{"compound": "HfSiO4", "space_group": "I41/amd", "system": "Ni on Hf's site, charge -1, spin 3/2, about Cs symmetry, nucleus: Si with 4 O at 1.62 Å, 2.82 Å from the atom with the most spin", "method": "r2SCAN on HSE06 geometries", "net spin within the atom's Voronoi cell [electrons]": -0.001}
{"compound": "beta-Si3N4", "system": "C-Hf pair (C_Si–Hf_Si), charge -3, spin 1/2, about C1 symmetry, nucleus: Si with 4 N at 1.77 to 1.91 Å and 1 C at 1.93 Å, 1.93 Å from the atom with the most spin", "method": "DFT-HSE06", "net spin within the atom's Voronoi cell [electrons]": 0.012, "local s-channel spin population (PAW-sphere projection) [electrons]": -0.002, "local p-channel spin population (PAW-sphere projection) [electrons]": -0.004, "integrated d spin density inside the atomic PAW sphere [electrons]": 0.006}
{"compound": "monoclinic HfO2", "system": "Nb on the Hf site, charge 0, spin 1/2, about C1 symmetry, nucleus: Hf with 7 O at 2.05 to 2.25 Å, 3.45 Å from the atom with the most spin", "method": "r2SCAN on HSE06 geometries", "net spin within the atom's Voronoi cell [electrons]": 0.006}
{"compound": "InP", "system": "In antisite on the P site, charge +2, spin 1, about C3v symmetry, nucleus: P with 4 In at 2.54 to 2.55 Å, 8.39 Å from the atom with the most spin, mean of 6 alike", "method": "DFT-HSE06", "remark": "the ground state is unsure", "net spin within the atom's Voronoi cell [electrons]": 0.014, "local s-channel spin population (PAW-sphere projection) [electrons]": 0.001, "local p-channel spin population (PAW-sphere projection) [electrons]": 0.007}
{"compound": "ordered Hf0.5Zr0.5O2", "space_group": "Pc", "system": "La-Ta pair (La_Hf–Ta_Hf), polar orthorhombic phase, Hf and Zr in alternate (001) planes, charge +1, spin 1/2, about C1 symmetry, nucleus: La with 8 O at 2.29 to 2.96 Å, part of the defect, 2.32 Å from the atom with the most spin", "method": "PBEsol on HSE06 geometries", "remark": "a lower, rearranged state exists", "net spin within the atom's Voronoi cell [electrons]": 0.035}
{"compound": "A-La2O3", "system": "Sr-vacancy pair (Sr_La–Vac_O), charge 0, spin 1/2, on the O site with 6 La at a mean 2.73 Å, about Cs symmetry, nucleus: La with 6 O at 2.30 to 2.76 Å, 3.93 Å from the atom with the most spin, mean of 2 alike", "method": "DD-PBE0 on HSE06 geometries", "net spin within the atom's Voronoi cell [electrons]": 0.129}
{"compound": "GaAs", "system": "Mg-vacancy pair (Mg_Ga–Vac_As), charge +1, spin 1/2, about C3v symmetry, nucleus: As with 4 Ga at 2.44 to 2.47 Å, 6.01 Å from the atom with the most spin, mean of 3 alike", "method": "PBEsol on HSE06 geometries", "remark": "this charge is never the stable one; not fully relaxed", "net spin within the atom's Voronoi cell [electrons]": 0.009}
{"compound": "Si", "system": "In-Cr pair (In_Si–Cr_i), charge 0, spin 5/2, about C3v symmetry, nucleus: Si with 4 Si at 2.32 to 2.42 Å and 1 Cr at 2.50 Å, 2.5 Å from the atom with the most spin, mean of 3 alike", "method": "DD-PBE0 on HSE06 geometries", "net spin within the atom's Voronoi cell [electrons]": 0.105}
{"compound": "4H-SiC", "system": "P-Sc pair (P_C–Sc_Si), 4H polytype, charge +1, spin 1/2, on the quasi-cubic site of C and the quasi-cubic site of Si, about Cs symmetry, nucleus: C with 3 Si at 1.83 to 1.85 Å and 1 Sc at 2.07 Å, 3.68 Å from the atom with the most spin, mean of 2 alike", "method": "DD-PBE0 on HSE06 geometries", "net spin within the atom's Voronoi cell [electrons]": 0.024}
{"compound": "Ge", "system": "Ag on a lattice site, at the measured lattice, charge -2, spin 1/2, about Cs symmetry, nucleus: Ge with 4 Ge at 2.43 to 2.46 Å, 6.17 Å from the atom with the most spin", "method": "DD-PBE0 on HSE06 geometries", "remark": "probably depends on the cell's size; sensitive to the k-mesh", "net spin within the atom's Voronoi cell [electrons]": 0.013}
{"compound": "monoclinic ZrO2", "space_group": "P21/c", "system": "Cl on O's site next to interstitial H, charge +1, spin 1/2, on the O site with 3 Zr at a mean 2.09 Å, about C1 symmetry, nucleus: Zr with 6 O at 2.11 to 2.27 Å and 1 Cl at 2.44 Å, with the most spin", "method": "PBEsol on HSE06 geometries", "remark": "this charge is never the stable one", "net spin within the atom's Voronoi cell [electrons]": 0.332}
{"compound": "zinc blende Si0.5Ge0.5", "space_group": "F-43m", "system": "Pd on the Si site, an ordered alloy, charge +1, spin 1/2, about C3v symmetry, nucleus: Si with 4 Ge at 2.40 Å, 5.99 Å from the atom with the most spin, mean of 3 alike", "method": "r2SCAN on HSE06 geometries", "remark": "sensitive to the k-mesh", "net spin within the atom's Voronoi cell [electrons]": 0.015}
{"compound": "cubic diamond (C)", "system": "Be-vacancy complex (Be_C–Vac_C), charge -2, spin 1, about C3v symmetry, nucleus: C with 3 C at 1.51 to 1.53 Å and 1 Be at 1.73 Å, 2.96 Å from the atom with the most spin, mean of 3 alike", "method": "r2SCAN on HSE06 geometries", "net spin within the atom's Voronoi cell [electrons]": 0.055}
{"compound": "cassiterite (SnO2)", "system": "Sb-vacancy pair (Sb_Sn–Vac_Sn), charge -2, spin 1/2, about C1 symmetry, nucleus: Sn with 6 O at 1.93 to 2.12 Å, 2.09 Å from the atom with the most spin", "method": "PBEsol on HSE06 geometries", "remark": "not fully relaxed", "net spin within the atom's Voronoi cell [electrons]": -0.006}
{"compound": "sapphire (Al2O3)", "system": "C-La pair (C_Al–La_Al), charge +2, spin 1/2, about C1 symmetry, nucleus: Al with 6 O at 1.84 to 1.97 Å, 3.75 Å from the atom with the most spin", "method": "DD-PBE0 on HSE06 geometries", "net spin within the atom's Voronoi cell [electrons]": 0.014}
{"compound": "InGaZnO4", "space_group": "P2/m", "system": "W on In's site next to Zn on Ga's site, Ga and Zn ordered in rows, charge +1, spin 1/2, on the In site with 6 O at a mean 2.19 Å, about C1 symmetry, nucleus: W with 6 O at 1.87 to 2.07 Å, part of the defect and with the most spin", "method": "DFT-HSE06", "net spin within the atom's Voronoi cell [electrons]": 0.768, "local s-channel spin population (PAW-sphere projection) [electrons]": 0.059, "local p-channel spin population (PAW-sphere projection) [electrons]": 0.002, "integrated d spin density inside the atomic PAW sphere [electrons]": 0.744, "Nf↑ − Nf↓ in the atom's PAW sphere [electrons]": 0.001}
{"compound": "GaN", "system": "Be-P pair (Be_Ga–P_N), charge 0, spin 1/2, about Cs symmetry, nucleus: Ga with 3 N at 1.92 to 1.94 Å and 1 P at 2.24 Å, 2.24 Å from the atom with the most spin, mean of 2 alike", "method": "DD-PBE0 on HSE06 geometries", "net spin within the atom's Voronoi cell [electrons]": 0.013}